First-principles data

## polar orthorhombic (Pca21) HfO2 with Ti on 6.25% of the cation sites, Hf30Ti2O64 SQS (one configuration), (111) film strained biaxially by -1%, collective polarization reversal with role reversal of polar and spacer layers
GGA-PBEsol results
remark: the same calculation in r2SCAN+rVV10 missed its lab check; real films switch at far lower fields
ideal coercive field from the steepest point of the switching energy profile, forward: 11.4 MV/cm
homogeneous-switching coercive field from the path's steepest slope, backward: 11.4 MV/cm